When Y3GeN (space group Pm-3m) is calculated with DFT-PBEsol, the volume per atom is 20 A^3/atom.

We ran DFT-PBEsol on Ba3IrO6 (space group C2/m) (under biaxial strain of +2.4% in the (010) plane) and found that its volume per atom is 17 A^3/atom.